[B3LYP-D4/C-PCM] TS1 for H3O⁺ acid hydrolysis of the In-As bond in In(OH)2(H2O)-AsH2, an InAs cluster model, in water, 2 further explicit waters, etchant at 1 mol/L, hydrolysis; at this point: 3 H transfers: In-As distance (bond to the leaving group) = 2.578 Å, magnitude of the imaginary frequency = 1010 cm-1